First-principles data

Within r2SCAN meta-GGA, intergranular diffusion of Au along the Σ5 (210)[001] symmetrical tilt boundary in fcc Rh (remark: this method missed its lab check) is found to have a Q along [001] (formation + migration) of 2.58 eV, a Q along [1-20] (formation + migration) of 2.75 eV, an activation energy difference relative to bulk diffusion, along the easiest direction of -0.86 eV and an activation energy in the easiest direction minus the bulk value, plus the segregation energy of -1.64 eV. a Si dangling bond (backed by three N) with added S near the interface of Si3N4 on the polar faces of GaN (1.0 Å into the amorphous Si3N4 from interface 2, the N face, (000-1), of GaN against Si3N4) was studied in HISS (remark: one site in one model; a metastable level in HSE06; a lower structure may be missing; the passivant also bonds to other atoms; the same calculation in HSE06 missed its lab check), where its thermodynamic charge-state transition energy (0/-1) from the valence band top of GaN equals 2.04 eV. An In atom (bonded to 5 O at 2.09 to 2.23 Å) in amorphous In-Ga-Zn-O (In:Ga:Zn = 5:1:3) (defect-free quenched configuration #6) was studied in r2SCAN meta-GGA (remark: such values missed their lab check, which had only other elements; a learned potential made the glass), where its ¹¹⁵In NMR quadrupolar coupling parameter C_Q equals 234 MHz and its electric field gradient asymmetry parameter equals 0.70. The Zn–S complex (Zn_Si–S_Si) in diamond cubic Si (Fd-3m, No. 227) (charge +1, spin 1/2, about Cs symmetry, nucleus: Si with 4 Si at 2.36 to 2.37 Å, 3.83 Å from the atom with the most spin, mean of 2 alike) was studied in DD-PBE0 on HSE06 geometries (remark: probably depends on the cell's size), where its spin density integrated over the atom's Voronoi cell equals 0.027 electrons. Within optB88-vdW//rev-vdW-DF2, Cu(P(CH3)3)Cp adsorbed on Cu(111) (remark: the same calculation in rev-vdW-DF2 missed its lab check) is found to have a formation energy (against Cu(P(CH3)3)Cp(g)) of -1.86 eV. Within r²SCAN+rVV10, Pd_2 cluster on monolayer MoSe2 (putative global minimum, unreacted with the surface) (remark: this method missed its lab check) is found to have an island binding energy per atom with respect to well-separated adatoms (> 0 if bound) of 0.05 eV, an energy required to detach a single atom from the cluster onto the bare surface as an isolated adatom of 0.10 eV and an Eb = (E_slab + n E_atom − E_cluster/slab)/n of 2.53 eV. the TS of the protolysis Sn(CH3)4(g) + N2H4(g) → Sn(NH2NH)(CH3)3(g) + CH4(g) (singlet reaction channel) was studied in ωB97X-D3(BJ), where its absolute frequency of the imaginary mode equals 1012 cm⁻¹ and its total Hirshfeld charge of the reactant 1 fragment equals -0.10 e. Within DD-PBE0 on HSE06 geometries, Ge on Si's site next to O on C's site in 4H-SiC (P63mc) (4H polytype, charge +1, spin 1/2, on the hexagonal site of C and the quasi-cubic site of Si, about Cs symmetry, nucleus: Ge with 3 C at 1.93 Å, part of the defect and with the most spin) is found to have a ⁷³Ge quadrupolar coupling constant of -34.9 MHz and a spin density integrated over the atom's Voronoi cell of 0.410 electrons. A surface Hf atom (bonded to 6 O, and to F of the adsorbate; 1.1 Å below the adsorbate-free surface's top heavy atom; Hf-O 1.97 to 2.62 Å, Hf-adsorbate F 2.16 Å) beside reacted hexafluorobutadiene (split into C4F4 (on Hf and O) and 2 × F (on Hf)) on bare monoclinic HfO2(001) (coverage 0.95 per nm²) was studied in HSE06 ΔSCF on r²SCAN+rVV10 geometries (remark: its lab check passed, but had no case like this; the surface is metastable, as it has a lower form; other products may be lower; less sure for a transition metal in a compound), where its Hf 4f7/2 binding energy shift relative to the substrate peak equals -0.30 eV. A neutral Sn atom on Si's site in Br-terminated Si(001)-(2×1) (2.36 nm² supercell) was studied in ωB97M-V//r²SCAN+rVV10 (remark: r2SCAN+rVV10 missed its lab check), where its energy of the atom in the outermost layer relative to the ninth layer equals -0.17 eV, its E_seg(9→2), negative = favourable equals -0.09 eV, its energy change on moving the atom from the ninth to the third layer, between dimer rows equals -0.22 eV, its third-layer segregation energy under a dimer row, referenced to the ninth layer, negative if favourable equals 0.08 eV, its energy change on moving the atom from the ninth to the fourth layer, between dimer rows equals -0.19 eV and its E_seg, 9th → 4th layer, under a dimer row (negative if favorable) equals 0.15 eV. Within r²SCAN-D4//ωB97X-D3(BJ), the reactant complex (RC) for the ligand-exchange reaction WH3Cl3 + AlH3 → WH4Cl2 + AlH2Cl in the gas phase (S = 0) (remark: not checked against measurements) is found to have an enthalpy relative to the separated reactants at 298 K of -125.6 kJ/mol. gaseous Zr(iPr)Cl3 (name: trichloro(isopropyl)zirconium) was studied in G0W0@ωB97X-D3(BJ)//ωB97X-D3(BJ) (remark: not checked against measurements), where its EB of occupied level 1 (numbered from the HOMO, degenerate levels grouped) equals 9.5 eV, its EB of occupied level 2 (numbered from the HOMO, degenerate levels grouped) equals 11.8 eV, its EB of occupied level 3 (numbered from the HOMO, degenerate levels grouped) equals 12.0 eV, its EB of occupied level 4 (numbered from the HOMO, degenerate levels grouped) equals 12.3 eV, its EB of occupied level 5 (numbered from the HOMO, degenerate levels grouped) equals 12.5 eV and its EB of occupied level 6 (numbered from the HOMO, degenerate levels grouped) equals 12.7 eV. Within HISS, a Si vacancy with added H near the interface of Si3N4 on Si(001) (1.2 Å on the silicon side of interface no. 1) (remark: one site in one model; the defect moves or rebonds away from this site; includes a wider rearrangement of the stack; the passivant doesn't stay bonded at the defect; its rebonding leaves an atom further out short of a bond; its depth differs with its charge; not checked against measurements) is found to have a binding energy Eb referenced to an isolated H atom, positive for a bound state, with the defect charge unchanged at +1 of 4.18 eV. Migration of the I interstitial in TiAl3 (I4/mmm, No. 139) (ground state I on an Al site with that Al atom ejected, along the fastest direction, nearly isotropic) was studied in r²SCAN+rVV10 + harmonic transition-state theory on rescaled r²SCAN geometries and vibrations (remark: not checked against measurements; the lowest interstitial has a host atom off its site, which may take a high barrier to reach; a lower, broken-up form of the interstitial isn't counted; the small cell strains the saddle, raising its energy; one saddle of the network is mostly a move of host atoms, with an assumed prefactor; a lower path may have been missed; most of the impurity would be trapped at vacancies, so a measured diffusivity would be lower; reaching this path from the most stable site may cost more), where its base-10 logarithm of the diffusivity D (m²/s) at 100 °C equals -38.7, its base-10 logarithm of the diffusivity D (m²/s) at 400 °C equals -24.5, its base-10 logarithm of the diffusivity D (m²/s) at 800 °C equals -18.0, its diffusion Ea (local Arrhenius slope, 400 °C) equals 2.35 eV and its log10 D0 (D0 in m²/s, T = 400 °C) equals -6.9. Ca on the Zr site (Ca_Zr) in m-ZrO2 (charge -1, spin 1/2, about C1 symmetry, nucleus: Zr with 7 O at 2.03 to 2.31 Å, 4.55 Å from the atom with the most spin) was studied in r²SCAN on HSE06 geometries (remark: this charge is never the stable one; the isotropic part lacks core polarization; in a test radical the isotropic part was over 25% off the all-electron value), where its ⁹¹Zr dipolar hyperfine term T (A∥ = a_iso + 2T) equals -0.47 MHz. F⁻-induced Si–O bond scission of Si(OH)2F-OH in water (plus 3 explicit H2O, etchant conc. 1 M, proceeding associatively) was studied in DLPNO-CCSD(T)/CBS//B3LYP-D4 plus ωB97M-V/SMD solvation (remark: this method missed its lab check; the change with temperature is unreliable), where its log10 of the pseudo-first-order Eyring rate constant per bond in s⁻¹ at 80 °C and 1 mol/L etchant equals -0.6. Within rev-vdW-DF2, Fe2(CO)6(Se2) in solid form (crystalline molecular solid, P-1 symmetry, primitive-cell Z = 2) is found to have a shortest non-bonded Fe...O distance between molecules of 3.97 Å. a bilayer of WSSe (S-W-Se from the bottom) on WSSe (Se-W-S from the bottom) midway between AbA BcB and AbA CaC stacking (+4% in-plane biaxial strain, sites labeled bottom to top, uppercase for anions and lowercase for cations) was studied in DFT-LDA (remark: not checked against measurements), where its energy relative to AbA BcB stacking equals 21.44 meV per unit cell and its vdW gap d_vdW (atomic plane to atomic plane) equals 2.973 Å. Within DFT (PBEsol), Al substituting for Mo at the coincidence interface of tetragonal MoSi2(110) with Si-terminated 3C-SiC(111) (one solute atom per 0.71 nm², matched at 4:9 surface cells, rotated by 0.1°, SiC strained by -2% and -2.3%) (remark: the same calculation in r2SCAN missed its lab check; an idealized interface, with no sites tried inside the SiC; includes a transfer of charge that parted faces wouldn't have) is found to have a Rice-Wang embrittlement energy per solute atom, signed negative for embrittlers and positive for cohesion enhancers, solute ending up on the SiC fracture surface of -1.38 eV. One HCl molecule in non-crystalline TiSi2O6 (at one cell's bottleneck, in a ring of 3 Ti, 4 Si and 7 O atoms, centred 2.14 Å from the nearest atom of the undisturbed glass, closest contact H to O 1.67 Å) was studied in transition-state theory on r²SCAN+rVV10 (remark: not checked against measurements; a learned potential made the glass; may hold only below about 10^5 Pa; for the intact gas, which may also react with the glass; uncertain by an order of magnitude or more; a real film may be far more permeable), where its log10 P at 25 °C for that cell (dilute-gas permeability P in mol/(m·s·Pa)) equals -34.0. Within r²SCAN+rVV10//rev-vdW-DF2, the reaction Ni(dmap)2* → Ni(dmap)* + dmap* on Al/Ni-terminated NiAl(110) precovered with 1.8 dmap per nm² (1.64 nm² cell, dmap: 1-dimethylamino-2-propoxide) (remark: the same calculation in rev-vdW-DF2 missed its lab check on clean surfaces' barriers; the layer rearranges into a higher form than its reference, and a lower one may exist; the search may have missed a lower arrangement of the layer; DFT didn't follow the whole path) is found to have an intrinsic activation energy of the surface step, from the adsorbed reactant of 0.58 eV. Within r²SCAN on HSE06 geometries, the O–H complex (O_i–H_i) in cubic Y2O3 (charge 0, spin 1/2, about C1 symmetry, nucleus: H with 1 O at 0.98 Å and 3 Y at 2.38 to 2.70 Å, part of the defect, 4.68 Å from the atom with the most spin) (remark: this charge is never the stable one) is found to have an A_iso(¹H) of 0.00 MHz, a ¹H dipolar hyperfine coupling T (A∥ = a_iso + 2T) of 0.61 MHz and a spin density integrated over the atom's Voronoi cell of 0.000 electrons. Within r2SCAN meta-GGA, a Ga atom (bonded to 5 O at 1.85 to 2.07 Å) in amorphous Ga2O3 (a-Ga2O3) (defect-free quenched configuration #6) (remark: such values missed their lab check; a learned potential made the glass) is found to have a ⁷¹Ga NMR quadrupolar coupling parameter C_Q of -19.7 MHz and an electric field gradient asymmetry parameter of 0.53. Within HSE06 hybrid DFT, the H-decorated V_N near the interface between Si3N4 and the polar Al0.25Ga0.75N surfaces (1.2 Å into the a-Si3N4 layer from interface 1 with the (0001) metal face of Al0.25Ga0.75N) (remark: one site in one model; the passivant doesn't stay bonded at the defect; its depth differs with its charge; not checked against measurements) is found to have an EB for H relative to H_i 5.7 Å into a-Si3N4 (EF at Al0.25Ga0.75N VBM, EB > 0 bound) of -0.67 eV and a H binding energy (positive if bound) relative to interstitial H 5.7 Å into amorphous Si3N4, Fermi level at mid-gap of Al0.25Ga0.75N of 0.17 eV. Within harmonic transition-state theory on r²SCAN+rVV10//rev-vdW-DF2, the reaction Al(Me-amd)Cl2* → AlCl2* + Me-amd* on Al/Cu-terminated θ-CuAl2(101) (Me-amd: N,N'-dimethylacetamidinate) (remark: the same calculation in rev-vdW-DF2 missed its lab check on barriers; a lower minimum than the products' lies just after the saddle) is found to have a log10 of the reverse rate constant in s⁻¹ at 300 °C, per site at unit coverages of 13.1. Within r²SCAN + Kubo-Greenwood on PBEsol geometries, Ni60Al15C25 (amorphous) (melt-quenched, parallel starting moments, frozen lattice) (remark: the same calculation in PBEsol missed its lab check on glasses; some light atoms bonded to each other; this functional tends to overestimate metals' moments; a learned potential made the glass) is found to have a spin-channel residual resistivity, parallel to the starting moments of 380 uOhm cm and a residual resistivity of the spin channel antiparallel to the starting moments of 380 uOhm cm. Within harmonic transition-state theory on RPBE//rev-vdW-DF2, the reaction chd* → cyclo[CH2CHCHCHCHCH]* + H* on Ir(111) precovered with 2.5 Me-amd per nm² (1.61 nm² cell, Me-amd: N,N'-dimethylacetamidinate, chd: 1,3-cyclohexadiene) (remark: any barrier to entering the layer is left out; may be too fast, as any rise to the separated fragments isn't counted) is found to have a base-10 logarithm of the reaction probability per incident gas molecule at 300 °C, if not blocked by the layer of -22.2. The reaction O-Sb(OEt)2* + Sb(SiMe3)3 → O-Sb(OEt)(Sb(SiMe3)2)* + SiMe3(OEt) (ligand swap with a co-reactant; following O-H* + Sb(OEt)3 → O-Sb(OEt)2* + EtOH; the grafted Sb is bonded to one O of the surface) on low-cristobalite SiO2(101) with 4.9 single silanol groups per square nanometre (1.63 nm² supercell) was studied in r²SCAN+rVV10, where its zero-point correction to Ea from the adsorbed state equals -0.02 eV, its ZPE contribution to the saddle-point energy relative to the separated reactants equals -0.02 eV, its zero-point energy correction to the adsorption energy before reaction equals 0.00 eV and its ZPE correction to the reaction energy, separated reactants → separated products equals 0.02 eV. The H–Y complex (H_i–Y_Hf) in HfSiO4 (I41/amd, No. 141) (charge -1, spin 1/2, about C1 symmetry, nucleus: Hf with 8 O at 2.09 to 2.33 Å, 4.07 Å from the atom with the most spin) was studied in PBEsol on HSE06 geometries (remark: this charge is never the stable one), where its spin density integrated over the atom's Voronoi cell equals 0.013 electrons. Within r²SCAN+rVV10 on rev-vdW-DF2 geometries, an ordered monolayer of the phosphonic acid C12H24F3O3P (R-PO(OH)2 → RPO3H* + ½ H2, R = 12,12,12-trifluorododecyl) on bare Co(0001) (4.76 molecules per nm², 1 per cell) (remark: this kind of calculation missed its lab check; such changes were mostly too negative) is found to have a work function shift ΔΦ on coating of -0.52 eV. An O atom (bonded to 1 N at 1.47 Å, 1 Ga at 1.93 Å and 1 In at 2.25 Å; bonded to the added N; 1.6 Å into the amorphous InGaZnO4 from the interface) at an O vacancy with added N (charge +1; 0.3 Å into the amorphous InGaZnO4 from the interface) in a stack of a-SiO2/a-InGaZnO4 stack was studied in HSE06 ΔSCF (remark: atoms' shifts narrowly missed their lab check; one small model of the interface; includes a wider rearrangement of the stack), where its XPS binding-energy shift of O 1s from the same atom's defect-free value equals 1.84 eV. HfO2:Nd (Pca2₁, 6.25% cation-site substitution, 1.56% of O sites vacant for charge balance) ((111) film under 0% biaxial strain, one quasirandom Hf30Nd2O63 supercell, lowest of the unconstrained polarization-reversal paths found, 32 f.u. reversed) was studied in r²SCAN+rVV10 (remark: 4f levels left out), where its transition-state volume per cation equals 33.47 Å^3 and its calculated electronic band gap (at the transition state) equals 4.05 eV.